First-principles data

Formula, Space group, Case, Functional, Result
MgAg3Sn, Cmcm, -, r2SCAN+rVV10, bulk elastic modulus 84 GPa
MgBeSi2P4, I-42m, -, r2SCAN+rVV10, density 2.40 g/cm3; energy above the convex hull of competing phases 81 meV atom⁻¹; cohesive energy per atom 4.09 eV atom⁻¹
tetragonal Al2GeTe, No. 122, (110) surface, the study of adsorption in HSE06+D4 (starting from r2SCAN+rVV10's structures), energy of adsorption of CO from the D4-corrected HSE06 hybrid functional -0.64 eV
triclinic Nb2Sb4O11, No. 2, -, r2SCAN, elongation of the equilibrium crystal habit 1.19; Wulff shape flatness 1.13; largest {hkl} Wulff area fraction 29 %; area-averaged γ of the equilibrium crystal shape (ECS) 0.405 J/m^2; nanoparticle formation energy (size 5 nm) -1.944 eV atom⁻¹; particle sphericity from the Wulff construction 0.87